CaAg2O2 [I41/amd] was studied in DFT-r2SCAN, where its density equals 6.230 g/cm³, its mean distance to the nearest neighbour equals 2.128 Å, its lattice constant a equals 5.482 Å, its lattice constant c equals 10.21 Å and its mean distance from the Ca site to its 2 nearest neighbours equals 2.238 Å.